Simulation summary

Hf6MnTe2 (P-62m); DFT-r2SCAN; mean atomic volume 21 Å3/atom
RbBaNbO4 (P4/nmm); DFT-r2SCAN; mean atomic volume 16 Å3/atom
ZrCo4Cd (F-43m); DFT-r2SCAN; mean atomic volume 14 Å3/atom
Ga2SiO3 (Cmc21); DFT-r2SCAN; mean atomic volume 13 Å3/atom
TlMg2RuO6 (R3); DFT-HSE06; mean atomic volume 11 Å3/atom
NaTlFeSc2S5 (P3m1); DFT-r2SCAN; mean atomic volume 21 Å3/atom
FeGeS2 (Pnma); r2SCAN+rVV10; mean atomic volume 20 Å3/atom
LaTm3Se3S3 (I213); DFT-r2SCAN; mean atomic volume 27 Å3/atom
Pd2SnRuTe6 (P21/c); r2SCAN+rVV10; mean atomic volume 24 Å3/atom
YNbO3 (Pma2); DFT-r2SCAN; mean atomic volume 13 Å3/atom
In7Ge3 (P2/m); DFT-r2SCAN; mean atomic volume 26 Å3/atom
MgAl2TeSe3 (R3m); r2SCAN+rVV10; mean atomic volume 26 Å3/atom
RbSrSi2NH6F22 (P1); DFT-r2SCAN; mean atomic volume 13 Å3/atom
V6CoNi (Pm-3); DFT-r2SCAN; mean atomic volume 12 Å3/atom
Fe2VO5 (Cmc21); r2SCAN+U; mean atomic volume 11 Å3/atom
Mn2Zn3Sb4 (P3m1); r2SCAN+rVV10; mean atomic volume 23 Å3/atom
FeB-type titanium monosilicide (Pnma); DFT-r2SCAN; mean atomic volume 15 Å3/atom
Ti2SnO4 (C2/m); r2SCAN+U+rVV10; mean atomic volume 13 Å3/atom
bismuth zinc titanate (R3); DFT-r2SCAN; mean atomic volume 13 Å3/atom
Mn3ZrS5 (C2/m); r2SCAN+rVV10; mean atomic volume 19 Å3/atom
HfNi4As4 (Pm); r2SCAN+rVV10; mean atomic volume 14 Å3/atom
Y4AgGa3 (Imma); DFT-r2SCAN; mean atomic volume 24 Å3/atom
MnTi2Te4 (P-3m1); r2SCAN+rVV10; mean atomic volume 25 Å3/atom
Sb2O (R-3m); r2SCAN+rVV10; mean atomic volume 29 Å3/atom